## clean a-Al2O3, ligand transfer O* + COF2 → O-COF* + F*, which hands F to a top Al atom (originally bonded to 3 O), simulation cell with a 1.11 nm² cross-section parallel to the surface
r2SCAN+rVV10 results
remark: one patch of a glass that a learned potential made; the saddle covers only a later part of the step
F-Al distance at the transition state (a bond that the reaction forms): 2.12 Å
C-O distance at the transition state (a bond that the reaction forms): 1.38 Å
C-F distance at the transition state (a bond that the reaction breaks): 1.55 Å
lower bound on the transition state's imaginary frequency: 151 cm-1